We ran RPBE on NbTa (space group Cmmm) (same cell size and shape as TaMo) and found that its calculated energy band gap is 0.0 eV. When ZnSrF$_4$ (space group P4/mmm) is calculated with PBEsol, the calculated energy band gap is 4.0 eV. When AlN (space group Fm-3m) (+1.6% biaxial strain in the (111) plane, other dimensions held) is calculated with PBE, the calculated energy band gap is 4.2 eV. As measured, unstrained AlN (P63mc) has a band gap of 5.9 eV. When ZnSnO$_2$ (space group P4mm) (at 1 GPa) is calculated with PBE+D3, the calculated energy band gap is 1.1 eV. We ran r2SCAN on Al$_5$Cu$_6$ (space group C2/c) ((001)-plane biaxial strain: +3%, cell clamped out of plane) and found that its calculated energy band gap is 0.0 eV. We ran PBE on Cu2O (space group Pn-3m) (+2.4% biaxial strain in the (001) plane) and found that its calculated energy band gap is 0.4 eV. Experiment gives unstrained Cu2O (Pn-3m) a band gap of 2.1 eV (298 K). When beta-gallium monosulfide is calculated with HSE06@PBE, the calculated energy band gap is 2.2 eV. As measured, it has a band gap of 2.5 eV. When GaAgK$_2$H$_6$ (space group Fm$\bar{3}$m) (at 3 GPa) is calculated with PBE+D3(BJ), the calculated energy band gap is 0.0 eV. When zinc-blende ZnO ((110) in-plane biaxial strain of -1.5%) is calculated with PBE0@PBE, the calculated energy band gap is 3.2 eV. As measured, unstrained ZnO (zinc blende, F-43m) has a band gap of 3.27 eV. We ran GW (G0W0 from PBE) on cubic lanthanum aluminum oxide (at 3 GPa) and found that its calculated energy band gap is 4.9 eV. In experiments on LaAlO3 (perovskite) at ambient pressure, the band gap is 5.6 eV (d-state bandgap). We ran PBEsol on SnTiBa$_2$O$_6$ (space group P4/mmm) (same cell size and shape as Pb$_2$TiSnO$_6$) and found that its calculated energy band gap is 1.9 eV. We ran HSE06+D3(BJ) on ZnIn2Se4 (space group I-4) (-1% biaxial strain in the (001) plane) and found that its calculated energy band gap is 1.9 eV. Experimentally, unstrained ZnIn2Se4 (defect chalcopyrite, I-4) has a band gap of 1.82 eV (photoelectric).